When Ge4 S1 Se4 Sn1 (space group No. 160) is calculated with r²SCAN, the wavenumber of the lowest-lying optical phonon at the Brillouin zone centre (negative if imaginary) is 35.34 1/cm.
We ran GGA-PBEsol on Al1 N4 Y3 (space group No. 160) (at the lattice parameters of In₃AlN₄) and found that its theoretical electronic band gap is 1.76 eV.
When RaIn2H6 (space group R3m) is calculated with PET-MAD-S 1.6 (machine-learned potential), the E_f is 0.13 eV per atom.
When Ag2 Br6 Ca1 Pb1 (space group No. 146) is calculated with GGA-PBEsol, the electron effective mass is 0.84 m₀.
When Ag1 Pd1 Pt1 Ta1 (space group No. 119) is calculated with SevenNet-0 (machine-learned potential), the elastic constant C44 is 79.66 GPa, the Poisson's ratio ν_H in the Hill approximation is 0.389, the polycrystalline longitudinal elastic wave velocity v_l is 4.535 km s⁻¹, the isotropic aggregate V_S is 1.933 km s⁻¹ and the θ_D^el is 257.3 K.
We ran PET-OMAD-S (machine-learned potential) on S3 Se2 Sn1 Zn4 (space group No. 44) and found that its wavenumber of the lowest-lying optical phonon at the Brillouin zone centre (negative if imaginary) is -63.62 1/cm.
We ran r²SCAN on Pd1 Sn1 Y1 (space group No. 189) and found that its E_f is -1.00 eV per atom.
When cubic AlAs (uniaxial [110] strain of -3%) is calculated with HSE06, the theoretical smallest direct gap is 2.775 eV. In experiments on unstrained AlAs (zincblende, F-43m), the smallest direct gap is 3.14 eV (300 K, transmission).
When Al1 Au2 Mg1 (space group No. 225) is calculated with r²SCAN, the DOS near E_F (about ±0.2 eV) is 0.249 states/eV per atom and the average Fermi velocity is 13.78 10⁵ m/s.
We ran GGA-PBEsol on Ag1 Cd1 Y2 (space group No. 123) (under biaxial strain of +1.2% in the (001) plane) (remark: doubtful: differences from other cells or methods may come from unequal k-meshes, smearings or other settings; without LO-TO splitting) and found that its highest-frequency Γ mode without LO–TO splitting is 147 1/cm.
When Ag2 In2 La1 Mg1 (space group No. 164) (at the lattice parameters of SrMgAg₂In₂) is calculated with GGA-PBEsol, the e-ph resistivity at 300 K (I ∥ ab) is 34.87 micro-ohm cm, the e-ph resistivity at 300 K (I ∥ c) is 53.56 micro-ohm cm, the λ_ep is 0.692 and the conduction-electron mean free path at 300 K is 4.049 nm.
When ordered Sn₀.₂₅Si₀.₇₅ (space group No. 164) (under 1.5 GPa pressure) is calculated with GGA-PBEsol, the wavenumber of the lowest-lying optical phonon at the Brillouin zone centre (negative if imaginary) is 45.66 1/cm, the average lattice thermal conductivity at 300 K is 36.78 W/(m K), the κ_L perpendicular to c at 300 K is 42.66 W/(m K), the κ_L,c(300 K) is 25.00 W/(m K) and the isotropic average of the lattice thermal conductivity tensor at 300 K in the absence of isotopic disorder is 40.27 W/(m K).
When Rb2LiIrBr6 (space group P-3m1) (-2.4% biaxial strain in the (11-20) plane) is calculated with r²SCAN (remark: without LO-TO splitting), the highest-frequency Γ mode without LO–TO splitting is 292 1/cm.
We ran GAM on Ti3TeSe5 (space group P31m) and found that its DOS near E_F (about ±0.2 eV) is 0.379 states/eV per atom.
When Cd1 Co2 Hf1 Zr1 (space group No. 5) is calculated with HISS+SOC, the theoretical electronic band gap is 0.00 eV.
We ran r²SCAN on Ni2 Pd1 Pt1 Si2 (space group No. 99) and found that its (ρλ)_c is 34.93 10⁻¹⁶ Ω m².